Simulation summary

Cs4Ag2AsBi (space group Amm2, orthorhombic); mTASK (remark: doubtful); electron band mass 0.58 m0
Hg2Be4S3Se3 (space group P3m1); r2SCAN; electron band mass 0.25 m0
C10H14N4NiO10 (space group P-1, triclinic); HSE06 (remark: doubtful); electron band mass 6.26 m0
ordered Cu2Cd0.5Hg0.5Cl4 (space group Amm2, orthorhombic), cell parameters taken from Cu4CdHgBr8; r²SCAN+D3(BJ); electron band mass 0.36 m0
C2H9N4Te4P (space group Cc, monoclinic), external pressure of 2.5 GPa; HSE06+D3(BJ); electron band mass 1.39 m0
C18H8N4O2 (space group C2/m, monoclinic), under uniaxial strain of +1% in the [100] direction; HSE06+D3(BJ) (remark: doubtful); electron band mass 1.39 m0
LiLuS2 (space group R-3m), -4.5% biaxial strain in the (0001) plane, other dimensions held; TM; electron band mass 0.37 m0
CBrN (space group I4mm, tetragonal); N12; electron band mass 0.87 m0